First-principles data

compound; symmetry; functional; remark; result
SrIr2Si2; Fddd, #70; r2SCAN meta-GGA; -; "elastic tensor component C44 57.6 GPa; elastic tensor component C55 77.7 GPa; elastic tensor component C66 51.4 GPa"
YAgS2; Pnma, #62; r2SCAN meta-GGA; -; "elastic tensor component C11 123 GPa; elastic tensor component C12 46.0 GPa; elastic tensor component C13 61.6 GPa; elastic tensor component C22 161 GPa; elastic tensor component C23 46.1 GPa; elastic tensor component C33 113 GPa"
YScZr2; Amm2, #38; r2SCAN meta-GGA; -; "elastic tensor component C44 26.3 GPa; elastic tensor component C55 36.6 GPa; elastic tensor component C66 39.1 GPa"
Sr3La2N4; C2/m; r2SCAN meta-GGA; -; elastic tensor component C46 9.2 GPa
ordered ZnGa0.5Al0.5; Pmma, #51; r2SCAN meta-GGA; -; "elastic tensor component C44 16.9 GPa; elastic tensor component C55 27.0 GPa; elastic tensor component C66 19.6 GPa"
C12H14N6O; Cc, #9; r2SCAN+rVV10; -; "elastic tensor component C11 22.1 GPa; elastic tensor component C12 4.5 GPa; elastic tensor component C13 7.7 GPa; elastic tensor component C22 19.4 GPa; elastic tensor component C23 9.5 GPa; elastic tensor component C33 20.4 GPa"
Hf2NiSi; P21/m, #11; r2SCAN meta-GGA; -; "elastic tensor component C44 117 GPa; elastic tensor component C55 83.7 GPa; elastic tensor component C66 105 GPa; elastic tensor component C15 -2.3 GPa; elastic tensor component C25 12.5 GPa; elastic tensor component C35 -21.7 GPa"
Mg8Cu2Au; C2/m, #12; r2SCAN meta-GGA; -; elastic tensor component C46 2.0 GPa
AgAlSe2; P3m1, #156; r2SCAN meta-GGA; -; "elastic tensor component C11 108 GPa; elastic tensor component C12 46.1 GPa; elastic tensor component C13 42.9 GPa; elastic tensor component C33 155 GPa; elastic tensor component C44 14.6 GPa; elastic tensor component C14 -3.9 GPa"
Al2O3; P21/m, #11; r2SCAN meta-GGA; -; elastic tensor component C46 7.0 GPa
Hf2Ni2Si3; Cmcm; r2SCAN meta-GGA; -; "elastic tensor component C11 285 GPa; elastic tensor component C12 103 GPa; elastic tensor component C13 138 GPa; elastic tensor component C22 347 GPa; elastic tensor component C23 107 GPa; elastic tensor component C33 294 GPa"
Ba3Y2H2O5; Imm2, #44; r2SCAN meta-GGA; -; "elastic tensor component C44 23.9 GPa; elastic tensor component C55 46.5 GPa; elastic tensor component C66 25.0 GPa"
IrPdAl2; P4/mmm, #123; r2SCAN meta-GGA; elastically unstable; "elastic tensor component C11 352 GPa; elastic tensor component C12 118 GPa; elastic tensor component C13 145 GPa; elastic tensor component C33 362 GPa; elastic tensor component C44 107 GPa; elastic tensor component C66 -22.2 GPa"
PtP2S6; C2, #5; r2SCAN+rVV10; -; "elastic tensor component C44 5.9 GPa; elastic tensor component C55 8.5 GPa; elastic tensor component C66 42.1 GPa; elastic tensor component C15 -0.4 GPa; elastic tensor component C25 -0.6 GPa; elastic tensor component C35 0.1 GPa"
Zn2NiTa2O8; C2/c, #15; r2SCAN+U; -; "elastic tensor component C44 77.0 GPa; elastic tensor component C55 52.3 GPa; elastic tensor component C66 33.5 GPa; elastic tensor component C15 -2.1 GPa; elastic tensor component C25 1.8 GPa; elastic tensor component C35 -1.0 GPa"
C4H12Cu3Mo2N2O10; P-1, #2; r2SCAN+U+rVV10; -; "elastic tensor component C24 7.2 GPa; elastic tensor component C25 6.2 GPa; elastic tensor component C26 -9.1 GPa; elastic tensor component C34 -7.5 GPa; elastic tensor component C35 5.9 GPa; elastic tensor component C36 -5.4 GPa"